Simulation summary

| Formula | Space group | System | Theory | Lowest optical-branch frequency at the BZ center (negative for an imaginary mode) [cm⁻¹] |
|---|---|---|---|---|
| ordered GeS0.5Se0.5 | #166 | - | PET-OMAD-S (machine-learned potential) | -85.70 |
| CoNi4Si10 | #71 | - | PET-OMat-S (machine-learned potential) | 87.21 |
| Sc2GaPAs2 | #187 | - | SevenNet-l3i5 (machine-learned potential) | -43.77 |
| ordered Ge0.5Si0.5O2 | #216 | at 5 gigapascals | PET-OMat-S (machine-learned potential) | -163.0 |